Simulation summary

crystal; space group; system; theory; result
Mg₂AgCuSb₂; #160; neutral Ag-site vacancy, 24-atom cell; PBE+D3; mean density of states in a window of roughly ±0.4 eV centred on EF 0.196 states/eV per atom
FePdSi₂; #4; -; PBE; minimum distance between any two atoms 2.330 Å